DFT results

Formula; Symmetry; Case; Method; Remark; Formation energy with the Fermi level at midgap [eV]
1T-SnSe2; P-3m1; Ni on Sn's site, in the growth that favours it most; r2SCAN+rVV10 with HSE06 band edges; -; 0.61
ordered Mg0.5Hg0.5Se; P3m1; antisite Se on the Hg sublattice (Se_Hg), at the allowed chemical potentials that minimize its formation energy; r2SCAN+rVV10 with HSE06 band edges; further charges may be stable; 1.55
SnGaBaH; P3m1; missing H atom (v_H), equilibrated with the crystal's decomposition phases; r2SCAN with HSE06 band edges; -; 0.21
Ag2PO3F (silver fluorophosphate); C2/c, no. 15; praseodymium incorporated on the silver sublattice, 4e site at (0, 0.03, 0.25), most favorable growth conditions for the defect; r2SCAN with HSE06 band edges; further charges may be stable; 2.33